1. HCOOH* → HCOO* + H* on Ir(211) at a MeCp precoverage of 1.6 nm⁻², 1.82 nm² cell: rev-vdW-DF2 (remark: this method missed its lab check on clean surfaces' barriers) intrinsic activation energy of the surface step, from the adsorbed reactant 0.17 eV, Ea,rev (from separately adsorbed products) 1.40 eV